formula	symmetry	system	method	result
C5H5Br2N	Pca21	at 3 GPa	r²SCAN+D3(BJ)	maximum distance from N to its first-shell neighbors 1.058 Å; ΔV/V_0 -13.41 %
C4H3BrN2	P21/c	at 2 GPa	r²SCAN+D3(BJ)	maximum distance from N to its first-shell neighbors 1.333 Å; ΔV/V_0 -10.92 %
C6H6N2O2	Pna21	at 4 GPa	HSE06+D3	maximum distance from N to its first-shell neighbors 1.345 Å; ΔV/V_0 -14.86 %
In4N2PAs	Pmm2	at 1.5 GPa	r2SCAN	maximum distance from N to its first-shell neighbors 2.237 Å; ΔV/V_0 -1.605 %
niobium tungsten chromium nitride Nb4WCr3N4	Amm2	-0.5% uniaxial strain along [100]	r2SCAN	maximum distance from N to its first-shell neighbors 2.347 Å; average strain perpendicular to the loading direction 0.136 %
C4H4TlI3N2	P-1	at 4 GPa	r²SCAN+D3(BJ)	maximum distance from N to its first-shell neighbors 1.327 Å; ΔV/V_0 -21.06 %
C10H8N2	P21/c	at 1.5 GPa	HSE06+D3	maximum distance from N to its first-shell neighbors 1.168 Å; ΔV/V_0 -10.46 %
C4H5NO4S	P-1	+1.5% biaxial strain in the (001) plane	HSE06+D3	maximum distance from N to its first-shell neighbors 1.045 Å
C6H2Br2N2O	P212121	at 1 GPa	r²SCAN+D3(BJ)	maximum distance from N to its first-shell neighbors 1.365 Å; ΔV/V_0 -6.951 %
C3H5N9	P-1	+1% biaxial strain in the (001) plane	HSE06+D3	maximum distance from N to its first-shell neighbors 1.438 Å; strain perpendicular to the (001) plane -0.885 %
GaAl6NAs6	Cm	+1.2% uniaxial strain along [100]	r2SCAN	maximum distance from N to its first-shell neighbors 2.176 Å; average strain perpendicular to the loading direction -0.365 %
C14H14N4O4	P-1	+1.5% biaxial strain in the (001) plane	r²SCAN+D3(BJ)	maximum distance from N to its first-shell neighbors 1.415 Å; strain perpendicular to the (001) plane -1.816 %
tantalum niobium nitride TaNbN2	Imm2	-	PBEsol	maximum distance from N to its first-shell neighbors 2.262 Å
In12C2P3N	P1	+2.4% biaxial strain in the (001) plane	r2SCAN	maximum distance from N to its first-shell neighbors 2.473 Å; strain perpendicular to the (001) plane -2.192 %
C3H3BrN2O3	P21/m	+1% biaxial strain in the (001) plane	HSE06+D3	maximum distance from N to its first-shell neighbors 1.378 Å; strain perpendicular to the (001) plane -0.367 %
Zr3Ti3C2N4	Pmm2	-2.4% uniaxial strain along [010]	r2SCAN	maximum distance from N to its first-shell neighbors 2.315 Å; average strain perpendicular to the loading direction 0.510 %
Al5BNP3As2	Pm	-1% biaxial strain in the (100) plane	HSE06	maximum distance from N to its first-shell neighbors 1.556 Å; strain perpendicular to the (100) plane 0.629 %
CH3F2NOS	P-1	-2% biaxial strain in the (100) plane	HSE06+D3	maximum distance from N to its first-shell neighbors 1.455 Å; strain perpendicular to the (100) plane 1.466 %
C12H14Cl4N4O2Pt	P-1	at 1.5 GPa	r²SCAN+D3(BJ)	maximum distance from N to its first-shell neighbors 1.027 Å; ΔV/V_0 -7.295 %
C14H18Br2At2N2	P-1	-0.75% uniaxial strain along [100]	r2SCAN	maximum distance from N to its first-shell neighbors 1.354 Å
C12H16CdN2S8	C2/m	+0.8% biaxial strain in the (010) plane	r²SCAN+D3(BJ)	maximum distance from N to its first-shell neighbors 1.341 Å; strain perpendicular to the (010) plane -1.035 %
wurtzite-derived Zn2PN3	-	+2% biaxial strain in the (001) plane	HSE06	maximum distance from N to its first-shell neighbors 1.706 Å; strain perpendicular to the (001) plane -1.193 %
strontium calcium nitride SrCaN4	C2	at 6 GPa	r2SCAN	maximum distance from N to its first-shell neighbors 1.234 Å; ΔV/V_0 -6.848 %
CH7N7O4	Pc	at 3 GPa	HSE06+D3	maximum distance from N to its first-shell neighbors 1.360 Å; ΔV/V_0 -11.39 %
C3H6N8	P-1	-	r²SCAN+D3(BJ)	maximum distance from N to its first-shell neighbors 1.420 Å
C13H10N4S5	C2	-	r²SCAN+D3(BJ)	maximum distance from N to its first-shell neighbors 1.451 Å
C3Cl3N3	C2/c	at 8 GPa	HSE06+D3	maximum distance from N to its first-shell neighbors 1.320 Å; ΔV/V_0 -27.36 %
Ga2B3N5	Cm	-0.75% biaxial strain in the (010) plane	HSE06	maximum distance from N to its first-shell neighbors 1.673 Å; strain perpendicular to the (010) plane 0.291 %
C3H6N6O5	P21/c	at 6 GPa	r²SCAN+D3(BJ)	maximum distance from N to its first-shell neighbors 1.374 Å; ΔV/V_0 -16.09 %
C2As2F12N2Te4	P21/c	at 2 GPa	HSE06+D3	maximum distance from N to its first-shell neighbors 1.153 Å; ΔV/V_0 -10.44 %
orthorhombic MgSiN2	Pna21	-0.8% uniaxial strain along [001]	HSE06	maximum distance from N to its first-shell neighbors 1.755 Å; average strain perpendicular to the loading direction 0.168 %
C6H6N4O2	P-1	-	HSE06+D3	maximum distance from N to its first-shell neighbors 1.333 Å